DFT results

DD-PBE0 run on nitrogen incorporated in place of oxygen in an amorphous Ga-Zn-O network (Ga-to-Zn ratio of 1 to 1) (remark: a learned potential made the glass; not checked against measurements, and a related check on crystals missed) finished: site-to-site standard deviation of the oxygen vacancy filling energy (from ½N₂, charge 0 → -1, EF at the conduction band minimum) = 0.58 eV, site-to-site standard deviation of the oxygen vacancy filling energy (from ½N₂, charge +2 → -1, EF at the conduction band minimum) = 0.83 eV